With r2SCAN, we obtain for Si atom migration along the coincidence-matched Cu(111)/TiN(111) heterointerface with N-terminated TiN (domain-matched at 4:3 surface unit cells, 30° twist, TiN carrying strains of -2.4% and -2.4%) (remark: this method missed its lab check; an idealized interface) a migration energy of the Si–vacancy pair on Cu sites along [-101] of 0.85 eV and a migration energy of the Si–vacancy pair on Cu sites along [1-21] of 0.85 eV.